crystal, symmetry, method, result
Re2RuZn2P3, Pm, r²SCAN+rVV10, formation energy from the elements -0.30 eV/atom
AlTi2N3, Cmcm, r²SCAN, cell volume per atom 9.6 Å^3/atom
RbFe3Mo2O11, P321, r²SCAN+U, cell volume per atom 15.2 Å^3/atom
LaNdAcMnPO3Te, P4/nmm, HSE, cell volume per atom 20.9 Å^3/atom